S substituting for Cu at the coincidence interface of Al-terminated θ-CuAl2(001) with Ti(0001) (one solute atom per 1.08 nm², matched at 3:15 surface cells, rotated by 15°, Ti strained by 0.1% and -3.6%) was studied in DFT (r2SCAN) (remark: not checked against measurements; an idealized interface, with no sites tried inside the Ti; the partner has distorted; the host has moments that may be an artifact; the interface was relaxed in a higher electronic state; the solute relaxes over 1 Å off that site), where its segregation energy from its most stable form, off the lattice sites beside an empty Cu site, in bulk CuAl2 (negative if bound) (most stable site) equals -2.33 eV.